Computed values

C16H12N8Zn in C2/c by r²SCAN+rVV10 => formation energy 0.0 eV per atom
orthorhombic Ba2Sb in Cmcm, No. 63 by r²SCAN+rVV10 => formation energy -1.1 eV per atom
triclinic MgMn4Ta4Nb4O24 in P1, No. 1 by r²SCAN+U => formation energy -2.9 eV per atom
orthorhombic Cs2CeHgCl6 in Pmmn, No. 59 by r²SCAN+rVV10 => formation energy -2.1 eV per atom
monoclinic Rb2N2Se in C2/c, No. 15 by r²SCAN+rVV10 => formation energy -0.8 eV per atom
trigonal Tl3IBr2 in P-3m1, No. 164 by r²SCAN+rVV10 => formation energy -0.8 eV per atom
tetragonal Ni4Rh4Ga in I4/mmm, No. 139 by r2SCAN meta-GGA => formation energy -0.1 eV per atom
monoclinic BaNp2F8 in C2/m, No. 12 by r2SCAN meta-GGA => formation energy -4.2 eV per atom
La2CoRu in P21/m by r2SCAN meta-GGA => formation energy -0.1 eV per atom
orthorhombic LiCdIn2Br5 in Cmc2_1, No. 36 by r²SCAN+rVV10 => formation energy -1.0 eV per atom
orthorhombic V5Ir2Pt4 in Pbam, No. 55 by r2SCAN meta-GGA => formation energy -0.6 eV per atom
FePd9Bi2 in P4/mmm by r2SCAN meta-GGA => formation energy -0.2 eV per atom
tetragonal Ti3PtN in I4/mcm, No. 140 by r2SCAN meta-GGA => formation energy -1.4 eV per atom
orthorhombic potassium tetrachlorozincate in Pna2_1, No. 33 by r²SCAN+rVV10 => formation energy -2.0 eV per atom
orthorhombic Ce3Pt5Si in Imma, No. 74 by r2SCAN meta-GGA => formation energy -1.2 eV per atom
orthorhombic Cu4GaGe in Cmcm, No. 63 by r2SCAN meta-GGA => formation energy 0.0 eV per atom